Simulation summary

Na2Mg2RuH8 (Pbam) | r2SCAN | density of states effective mass for electrons: 2.5 m_e | effective DOS N$_{c}$ (T = 300 K): 1e+20 cm⁻³ | energy distance from the lowest conduction band to the next: 0.00 eV | m$_{h}$*: 5.1 m_e | m$_{h}$* (DOS): 5.3 m_e | effective density of states for holes at T = 300 K: 3.1e+20 cm⁻³
monoclinic vanadium(III) fluoride (P2$_{1}$/c) | r2SCAN+U | density of states effective mass for electrons: 8.6 m_e | effective DOS N$_{c}$ (T = 300 K): 6.3e+20 cm⁻³ | CB1–CB2 separation within the CBM spin channel: 0.00 eV | exchange splitting between the conduction band minima of the two spin channels: 1.26 eV | m$_{h}$*: 9.1 m_e | m$_{h}$* (DOS): 6.6 m_e
hexagonal (H$_{3}$O)In(HPO$_{3}$)$_{2}$ (P6$_{3}$mc) | r2SCAN+rVV10 | density of states effective mass for electrons: 0.70 m_e | effective DOS N$_{c}$ (T = 300 K): 1.5e+19 cm⁻³ | energy distance from the lowest conduction band to the next: 0.07 eV | m$_{h}$*: 2.8 m_e | m$_{h}$* (DOS): 4.9 m_e | effective density of states for holes at T = 300 K: 2.7e+20 cm⁻³
rhombohedral CdMoF$_{6}$ (R-3) | r2SCAN+U | density of states effective mass for electrons: 22 m_e | effective DOS N$_{c}$ (T = 300 K): 2.6e+21 cm⁻³ | CB1–CB2 separation within the CBM spin channel: 1.94 eV | exchange splitting between the conduction band minima of the two spin channels: 1.14 eV | m$_{h}$*: 8.6 m_e | m$_{h}$* (DOS): 13 m_e
K3Na(SO4)2 (P-3m1) | r2SCAN | density of states effective mass for electrons: 0.51 m_e | effective DOS N$_{c}$ (T = 300 K): 9.3e+18 cm⁻³ | energy distance from the lowest conduction band to the next: 2.11 eV | m$_{h}$*: 7.1 m_e | m$_{h}$* (DOS): 21 m_e | effective density of states for holes at T = 300 K: 2.5e+21 cm⁻³
tetragonal LiCd$_{2}$AlTe$_{4}$ (I-4) | r2SCAN+rVV10 | density of states effective mass for electrons: 0.18 m_e | effective DOS N$_{c}$ (T = 300 K): 1.9e+18 cm⁻³ | energy distance from the lowest conduction band to the next: 0.73 eV | m$_{h}$*: 0.70 m_e | m$_{h}$* (DOS): 1.8 m_e | effective density of states for holes at T = 300 K: 6.1e+19 cm⁻³
triclinic FeVMoO$_{7}$ (P-1) | r2SCAN+U | density of states effective mass for electrons: 9.9 m_e | effective DOS N$_{c}$ (T = 300 K): 7.8e+20 cm⁻³ | CB1–CB2 separation within the CBM spin channel: 0.00 eV | m$_{h}$*: 13 m_e | m$_{h}$* (DOS): 13 m_e | effective density of states for holes at T = 300 K: 1.1e+21 cm⁻³
triclinic C$_{36}$H$_{30}$N$_{4}$ (P-1) | r2SCAN+rVV10 | density of states effective mass for electrons: 8.1 m_e | effective DOS N$_{c}$ (T = 300 K): 5.8e+20 cm⁻³ | energy distance from the lowest conduction band to the next: 1.93 eV | m$_{h}$*: 24 m_e | m$_{h}$* (DOS): 13 m_e | effective density of states for holes at T = 300 K: 1.2e+21 cm⁻³
monoclinic Cu$_{3}$O$_{2}$(SO$_{4}$) (P2$_{1}$) | r2SCAN | density of states effective mass for electrons: 9.4 m_e | effective DOS N$_{c}$ (T = 300 K): 7.2e+20 cm⁻³ | CB1–CB2 separation within the CBM spin channel: 0.00 eV | m$_{h}$*: 24 m_e | m$_{h}$* (DOS): 21 m_e | effective density of states for holes at T = 300 K: 2.5e+21 cm⁻³
cubic Sr$_{2}$ZrGeO$_{6}$ (Fm-3m) | r2SCAN | density of states effective mass for electrons: 2.5 m_e | effective DOS N$_{c}$ (T = 300 K): 1e+20 cm⁻³ | energy distance from the lowest conduction band to the next: 0.00 eV | m$_{h}$*: 1.9 m_e | m$_{h}$* (DOS): 5.4 m_e | effective density of states for holes at T = 300 K: 3.1e+20 cm⁻³
monoclinic Na$_{3}$LaPu$_{2}$Te$_{6}$ (C2/m) | r2SCAN+rVV10 | density of states effective mass for electrons: 10 m_e | effective DOS N$_{c}$ (T = 300 K): 8.2e+20 cm⁻³ | CB1–CB2 separation within the CBM spin channel: 0.00 eV | exchange splitting between the conduction band minima of the two spin channels: 0.97 eV | m$_{h}$*: 0.49 m_e | m$_{h}$* (DOS): 0.40 m_e
monoclinic RbCrIO$_{6}$ (C2) | r2SCAN | density of states effective mass for electrons: 26 m_e | effective DOS N$_{c}$ (T = 300 K): 3.3e+21 cm⁻³ | CB1–CB2 separation within the CBM spin channel: 1.02 eV | m$_{h}$*: 10 m_e | m$_{h}$* (DOS): 11 m_e | effective density of states for holes at T = 300 K: 8.8e+20 cm⁻³
Na2MnZr2Te6 (C2/m) | r2SCAN+rVV10 | density of states effective mass for electrons: 2.5 m_e | effective DOS N$_{c}$ (T = 300 K): 1e+20 cm⁻³ | CB1–CB2 separation within the CBM spin channel: 0.01 eV | m$_{h}$*: 0.58 m_e | m$_{h}$* (DOS): 1.3 m_e | effective density of states for holes at T = 300 K: 3.7e+19 cm⁻³
rhombohedral Bi$_{5}$Al$_{3}$Cl$_{12}$ (R-3c) | r2SCAN+rVV10 | density of states effective mass for electrons: 8.1 m_e | effective DOS N$_{c}$ (T = 300 K): 5.8e+20 cm⁻³ | energy distance from the lowest conduction band to the next: 0.00 eV | m$_{h}$*: 7.3 m_e | m$_{h}$* (DOS): 9.4 m_e | effective density of states for holes at T = 300 K: 7.2e+20 cm⁻³
orthorhombic RbBeScSe$_{3}$ (Cmcm) | r2SCAN+rVV10 | density of states effective mass for electrons: 1.2 m_e | effective DOS N$_{c}$ (T = 300 K): 3.4e+19 cm⁻³ | energy distance from the lowest conduction band to the next: 0.15 eV | m$_{h}$*: 0.53 m_e | m$_{h}$* (DOS): 1.0 m_e | effective density of states for holes at T = 300 K: 2.6e+19 cm⁻³
trigonal CsNaNpF$_{6}$ (P-31c) | r2SCAN | density of states effective mass for electrons: 32 m_e | effective DOS N$_{c}$ (T = 300 K): 4.4e+21 cm⁻³ | CB1–CB2 separation within the CBM spin channel: 0.00 eV | exchange splitting between the conduction band minima of the two spin channels: 0.24 eV | m$_{h}$* (DOS): 46 m_e | effective density of states for holes at T = 300 K: 7.9e+21 cm⁻³
tetragonal zinc cyanamide (I-42d) | r2SCAN | density of states effective mass for electrons: 0.77 m_e | effective DOS N$_{c}$ (T = 300 K): 1.7e+19 cm⁻³ | energy distance from the lowest conduction band to the next: 0.83 eV | m$_{h}$*: 2.2 m_e | m$_{h}$* (DOS): 8.6 m_e | effective density of states for holes at T = 300 K: 6.3e+20 cm⁻³
SrGe(BO3)2 (R-3) | r2SCAN | density of states effective mass for electrons: 1.9 m_e | effective DOS N$_{c}$ (T = 300 K): 6.5e+19 cm⁻³ | energy distance from the lowest conduction band to the next: 1.77 eV | m$_{h}$*: 4.3 m_e | m$_{h}$* (DOS): 13 m_e | effective density of states for holes at T = 300 K: 1.1e+21 cm⁻³
TlAs4O6I (P6/mmm) | r2SCAN+rVV10 | density of states effective mass for electrons: 0.75 m_e | effective DOS N$_{c}$ (T = 300 K): 1.6e+19 cm⁻³ | energy distance from the lowest conduction band to the next: 0.00 eV | m$_{h}$*: 0.91 m_e | m$_{h}$* (DOS): 2.2 m_e | effective density of states for holes at T = 300 K: 7.9e+19 cm⁻³
Na2LiGdBr6 (R3) | r2SCAN+rVV10 | density of states effective mass for electrons: 33 m_e | effective DOS N$_{c}$ (T = 300 K): 4.7e+21 cm⁻³ | CB1–CB2 separation within the CBM spin channel: 0.04 eV | exchange splitting between the conduction band minima of the two spin channels: 1.10 eV | m$_{h}$*: 2.2 m_e | m$_{h}$* (DOS): 1.6 m_e
monoclinic Rb$_{4}$Zr$_{6}$CCl$_{18}$ (C2/m) | r2SCAN+rVV10 | density of states effective mass for electrons: 9.2 m_e | effective DOS N$_{c}$ (T = 300 K): 7e+20 cm⁻³ | energy distance from the lowest conduction band to the next: 0.86 eV | m$_{h}$*: 17 m_e | m$_{h}$* (DOS): 11 m_e | effective density of states for holes at T = 300 K: 9.7e+20 cm⁻³
triclinic CsLi$_{2}$OsBr$_{8}$ (P-1) | r2SCAN+rVV10 | density of states effective mass for electrons: 8.4 m_e | effective DOS N$_{c}$ (T = 300 K): 6.1e+20 cm⁻³ | CB1–CB2 separation within the CBM spin channel: 0.07 eV | m$_{h}$*: 12 m_e | m$_{h}$* (DOS): 13 m_e | effective density of states for holes at T = 300 K: 1.2e+21 cm⁻³
monoclinic Tl$_{4}$NpTe$_{4}$ (C2/m) | r2SCAN+rVV10 | density of states effective mass for electrons: 5.3 m_e | effective DOS N$_{c}$ (T = 300 K): 3.1e+20 cm⁻³ | CB1–CB2 separation within the CBM spin channel: 0.02 eV | m$_{h}$*: 0.73 m_e | m$_{h}$* (DOS): 0.92 m_e | effective density of states for holes at T = 300 K: 2.2e+19 cm⁻³
triclinic C$_{14}$H$_{14}$N$_{2}$O$_{4}$ (P-1) | r2SCAN+rVV10 | density of states effective mass for electrons: 5.8 m_e | effective DOS N$_{c}$ (T = 300 K): 3.5e+20 cm⁻³ | energy distance from the lowest conduction band to the next: 0.94 eV | m$_{h}$*: 18 m_e | m$_{h}$* (DOS): 15 m_e | effective density of states for holes at T = 300 K: 1.5e+21 cm⁻³